Computed values

ScZnIn [P31m], Mg substituting for Zn (next to 3 In and 6 Sc), 1 in 9 by HSE => electronic DOS in a window of about ±0.4 eV centered on the Fermi energy 0.503 states/eV per atom
HfSeTa [P4/nmm], two-dimensional (2D) nanosheet, N = 3 layers by HSE06+D3(BJ) => computed band gap 0.0 eV
I<sub>5</sub>K<sub>2</sub>Mn [I4mm] by r²SCAN => largest single-site spin moment (m<sub>max</sub>) 4.104 μ_B
Ge<sub>4</sub>Si<sub>3</sub>Sn<sub>5</sub> [P3m1], substitutional Mn impurity at the Si site (next to 3 Ge and 1 Sn), substitution level 1/9 by GGA-PBEsol (remark: doubtful: the moment doesn't fit the electron count, so bands are partly filled on this k-mesh) => total magnetic moment per cell 3.558 μ_B, largest single-site spin moment (m<sub>max</sub>) 3.533 μ_B